Computed values

GGA-PBE predicts that Sn2SiGeO8 (space group Pm) has a density of 6.033 g/cm³, a mean distance to the nearest neighbour of 1.918 Å, a lattice constant a of 4.555 Å, a lattice constant b of 3.042 Å, a lattice constant c of 9.261 Å and a β of the conventional cell of 90.52 °.
GGA-PBEsol gives Fe3CoB4 (space group Pmn21) a density of 7.283 g/cm³, a mean distance to the nearest neighbour of 1.951 Å, a lattice constant a of 2.963 Å, a lattice constant b of 10.55 Å, a lattice constant c of 3.933 Å and a mean distance from Co to its 7 nearest neighbours of 2.097 Å.
GGA-PBE gives Ga10P8SbAs (space group Pm) a density of 4.312 g/cm³, a mean distance to the nearest neighbour of 2.398 Å, a lattice constant a of 6.856 Å, a lattice constant b of 3.963 Å, a lattice constant c of 16.34 Å and a β of the conventional cell of 98.00 °.
GGA-PBE predicts that NbTaV2O8 (space group Pm) has a density of 6.156 g/cm³, a mean distance to the nearest neighbour of 1.930 Å, a lattice constant a of 4.726 Å, a lattice constant b of 3.035 Å, a lattice constant c of 9.473 Å and a β of the conventional cell of 90.47 °.
GGA-PBEsol gives CsKPbO3 (space group P21/m) a density of 5.827 g/cm³, a mean distance to the nearest neighbour of 2.337 Å, a lattice constant a of 6.420 Å, a lattice constant b of 6.058 Å, a lattice constant c of 6.818 Å and a β of the conventional cell of 113.3 °.
DFT-LDA gives ordered Zr0.25Hf0.75O2 (space group Pmm2) a density of 5.181 g/cm³, a mean distance to the nearest neighbour of 1.965 Å, a lattice constant a of 3.948 Å, a lattice constant b of 6.403 Å, a lattice constant c of 9.569 Å and a mean distance from Hf to its 5 nearest neighbours of 2.004 Å.
r²SCAN predicts that Mg2BiSb3O12 (space group Cmm2) has a density of 6.493 g/cm³, a mean distance to the nearest neighbour of 1.997 Å, a lattice constant a of 6.646 Å, a lattice constant b of 6.674 Å, a lattice constant c of 9.397 Å and a mean distance from Bi to its 6 nearest neighbours of 2.096 Å.
r²SCAN predicts that Zr2Sc4VTe2 (space group Amm2) has a density of 5.482 g/cm³, a mean distance to the nearest neighbour of 2.867 Å, a lattice constant a of 3.908 Å, a lattice constant b of 13.30 Å, a lattice constant c of 7.790 Å and a mean distance from Zr to its 2 nearest neighbours of 2.671 Å.